Calculations on Rb₄Zr₆BCl₁₈ in C2/m with r²SCAN+rVV10 yield a quadrupole coupling size (B) of 0.035 MHz and a highest NQR line (B) of 0.019 MHz.